First-principles data

Within PBE, tetragonal PbTiO3 (space group P4mm) (+1% biaxial strain in the (001) plane) is found to have an energy relative to the unstrained cell of 1.369 meV/atom and a mean in-plane stress, positive in tension of 1.476 GPa.
Within PET-OMat-S (machine-learned potential), monoclinic MnFe₇ (space group P2/m) (+2% biaxial strain in the (001) plane) is found to have an energy relative to the unstrained cell of 7.836 meV/atom and a mean in-plane stress, positive in tension of 5.384 GPa.
tetradymite-type Sb₂SeTe₂ (+1.6% biaxial strain in the (0001) plane) was studied in r²SCAN+D3(BJ), where its energy relative to the unstrained cell equals 3.972 meV/atom and its mean in-plane stress, positive in tension equals 1.293 GPa.
Within PET-MAD-S 1.6 (machine-learned potential), a free-standing 2D crystal of BSb (+2.4% biaxial strain in its plane) is found to have an energy relative to the unstrained cell of 27.25 meV/atom and a mean in-plane stress, positive in tension of 2.865 N/m.
Ge2Ga2Te5 (space group P-3m1) (+3% biaxial strain in the (0001) plane, other dimensions held) was studied in rev-vdW-DF2 (remark: doubtful), where its energy relative to the unstrained cell equals 13.93 meV/atom.
orthorhombic HfZrNb₂O₈ (space group Amm2) (+1% biaxial strain in the (001) plane) was studied in r2SCAN, where its energy relative to the unstrained cell equals 3.874 meV/atom and its mean in-plane stress, positive in tension equals 5.932 GPa.
Within PBEsol, NaLaSn2O6 (space group I-42m) (+2% biaxial strain in the (110) plane, other dimensions held) (remark: doubtful) is found to have an energy relative to the unstrained cell of 10.63 meV/atom.
rock-salt PbTe (space group Fm-3m) (+2.4% uniaxial strain along [001]) was studied in PBEsol, where its energy relative to the unstrained cell equals 6.630 meV/atom and its uniaxial stress, positive in tension equals 2.605 GPa.